Simulation summary

At the PBE+D3(BJ) level, In substituting for Mo (next to 6 Te) in WMoS2Te2 (P3m1) (16.7% In) (remark: doubtful) shows a total magnetization of the cell of 0.354 μB and a largest local spin magnetic moment μ<sub>spin</sub> of 0.075 μB. At the PBE level, substitutional nitrogen on the oxygen site in ordered Sr<sub>0.5</sub>Ca<sub>0.5</sub>O (R-3m, no. 166) (1 in 14) shows a total magnetization of the cell of 1 μB and a largest local spin magnetic moment μ<sub>spin</sub> of 0.914 μB.